Task: estimate the r²SCAN+rVV10 result for a surface Zr atom (bonded to 5 O, and to 2 F of the adsorbate; 0.8 Å below the adsorbate-free surface's top heavy atom) beside reacted ClF3 (split into ClF (on O and Zr) and 2 × F (on Zr)) on clean m-ZrO2(-111) (adsorbed at an areal density of 0.75/nm²) (remark: other products may be lower).
Answer: length of the shortest zirconium–oxygen bond 2.10 Å, maximum bond distance r_max(Zr–O) 2.31 Å, shortest surface–adsorbate Zr–F distance 1.95 Å and Zr-F bond length to adsorbate (max) 2.24 Å